MnN₃Zn₂ [Cmc2₁], (110) surface plane, slab thickness = 9.4 Å by WC (remark: not the ground state) => density of states within about 0.2 eV of the Fermi energy 0.320 states/eV per atom, spin polarisation of the electronic states near the Fermi level 45.78 %, largest local magnetic moment (spin contribution) 2.049 μB
Y3NbRu4 [P4/mmm], (110) surface, 4.6 Å film by HISS => density of states within about 0.2 eV of the Fermi energy 0.305 states/eV per atom